Computed values

transition-state theory on optB88-vdW//r2SCAN+rVV10 predicts that the reaction Mo(PhEt)2 → C16H19Mo* + H* (by C-H scission; Mo(PhEt)2 = bis(ethylbenzene)molybdenum) at a full inhibitor layer of aniline (bound by aniline → C6H6N* + ½ H2; 2.7 per nm²), less one molecule per cell, on clean (110) surface of tungsten (at a gas pressure of 10 Pa, in a 1.48 nm² simulation cell) (remark: not checked against measurements; with estimated vibrations) has a log10 of the reverse rate constant in s⁻¹ (250 °C) of 4.0.
transition-state theory on rev-vdW-DF2//r2SCAN+rVV10 gives the reaction C5H13O3Si* + H2 → C5H14O3Si + H* at a full inhibitor layer of trimethoxy(propyl)silane (bound by Si(nPr)(OMe)3 + H* → SiC5H13O2* + CH4O; 2.0 per nm²) on model native oxide of W: a-WO3, 4.1 OH nm⁻² (at a gas pressure of 10 Pa, in a 1.46 nm² simulation cell) (remark: r2SCAN+rVV10 missed its lab check on layers' densities and losses; one patch of a glass that a learned potential made; the reference surface relaxed to a lower form) a log10 of the reverse rate constant in s⁻¹ (250 °C) of 8.8 and a log10 of the reaction probability per collision (250 °C) of -22.3.
transition-state theory on r2SCAN+rVV10 predicts that the reaction Co(C5H5)* + H2 → CoH(C5H5)* + H* (with that H on an atom that held the fragment) on Cu2O(100) with 5.6 bridging OH per nm² (a model of copper's native oxide), carrying the product of O-H* + CoCp2 → O-Co(C5H5)* + CpH (at a gas pressure of 10 Pa, in a 1.43 nm² simulation cell) (remark: not checked against measurements; a spin crossing wasn't calculated; the precursor's own reaction is doubtful) has a log10 of the reverse rate constant in s⁻¹ (250 °C) of 0.4.
transition-state theory on r2SCAN+rVV10 gives the reaction [C6H6N]* + TiI4 → I* + [C6H6N]TiI3* at a full inhibitor layer of aniline (bound by aniline → C6H6N* + ½ H2; 4.5 per nm²) on clean TiN(100) (at a gas pressure of 10 Pa, in a 1.78 nm² simulation cell) (remark: not checked against measurements; a higher saddle may lie on the way; a product has no bond to the surface, and might desorb; from a constrained structure, not a true saddle; other bonds change too; with estimated vibrations) a log10 of the reverse rate constant in s⁻¹ (400 °C) of 1.0.
transition-state theory on r2SCAN+rVV10 predicts that the reaction HfCl4 → HfCl3* + Cl* on a-Al2O3 (F coverage: 7.2 nm⁻²) (at a gas pressure of 10 Pa, in a 1.11 nm² simulation cell) (remark: this method missed its lab check on sticking probabilities; an unconfirmed saddle; one patch of a glass that a learned potential made; the slab has a lower form; with estimated vibrations) has a log10 of the reverse rate constant in s⁻¹ (250 °C) of 8.6.
transition-state theory on r2SCAN+rVV10 gives the reaction TiI4 → TiI3* + I* at a full inhibitor layer of aniline (bound by aniline → C6H6N* + ½ H2; 1.9 per nm²) on clean (0001) surface of ruthenium (at a gas pressure of 10 Pa, in a 1.57 nm² simulation cell) (remark: not checked against measurements; from a constrained structure, not a true saddle; other bonds change too; the inhibitors move aside, over an unknown barrier; with estimated vibrations) a log10 of the reverse rate constant in s⁻¹ (400 °C) of 12.1 and a log10 of the reaction probability per collision (400 °C) of 0.0.
transition-state theory on optB88-vdW//r2SCAN+rVV10 gives the reaction Ru(cymene)* + H2 → RuH(cymene)* + H* (with that H on an atom that held the fragment) on amorphous MoO3 with 4.1 OH per nm² (a model of molybdenum's native oxide), carrying the product of Ru(cymene)(chd) → Ru(cymene)* + chd (1.46 nm² cell, gas at 10 Pa) (remark: not checked against measurements; a lower path may exist; from a constrained structure, not a true saddle; one patch of a glass that a learned potential made; the precursor's own reaction is doubtful; with estimated vibrations) a log10 of the reverse rate constant in s⁻¹ (250 °C) of 12.9.
transition-state theory on rev-vdW-DF2//r2SCAN+rVV10 gives the reaction TiBr4 → TiBr3* + Br* at a full inhibitor layer of butanethiol (bound by BuSH → C4H9S* + ½ H2; 6.1 per nm²) on clean (111) surface of copper (at a gas pressure of 10 Pa, in a 1.48 nm² simulation cell) (remark: not checked against measurements; a product has no bond to the surface, and might desorb; an inhibitor lifts off the surface, over an unknown barrier; from a constrained structure, not a true saddle; includes a rearrangement of the surface; the inhibitors move aside, over an unknown barrier; the top may be a constrained point on the way into the layer; with estimated vibrations) a log10 of the reverse rate constant in s⁻¹ (400 °C) of -6.7.